Simulation summary

PBEsol on HSE06 geometries gives the H-Zr pair (H_{i}–Zr_{Al}) in 2H-aluminium nitride (charge +1, spin 1/2, about Cs symmetry, nucleus: Al with 4 N at 1.88 to 1.90 Å, 3.92 Å from the atom with the most spin, mean of 2 alike) (remark: this charge is never the stable one; the isotropic part lacks core polarization) an isotropic component of the aluminum-27 hyperfine interaction of 27.4 MHz and a ²⁷Al anisotropic hyperfine constant b (A∥ = a + 2b) of 3.18 MHz.